According to PBEsol on rescaled r2SCAN geometries, cleavage through a sheet of O on N sites in the (10-10) plane of TaN (space group P-6m2) (WC-type structure, 2.95 O per nm² or 1 per 4 primitive cells of the plane, neutral cell, cut between atomic planes 1.70 Å apart, with N outermost on one side and Ta on the other) (remark: not checked against measurements; may be of another magnetic state; the clean faces are a reconstruction, which may need heat to form) has a change in the relaxed work of separation per O atom (its segregation energy from the crystal to the new surface, negative if it embrittles) of -2.46 eV, a relative change in the relaxed work of separation (from the pure crystal's) of -28.0 % and a relaxed work of separation (both faces together) of 3.02 J/m².